Simulation summary

Q: What does PBEsol ΔSCF on r2SCAN+rVV10 geometries give for a surface Co atom (bonded to H and 9 Co, and to Si of the adsorbate; 0.1 Å above the adsorbate-free surface's top heavy atom; one of 4 alike) beside intact adsorbed Si2H6 on bare (0001)-oriented cobalt surface (1.19 nm⁻² coverage) (remark: its lab check passed, but had no case like this; partly dissociated, with a bond stretched by over 18%; at best metastable, as a reacted form is lower; about the mean of a spin-split line)?
A: The ΔBE(Co 2p3/2) vs. the substrate peak is 0.02 eV.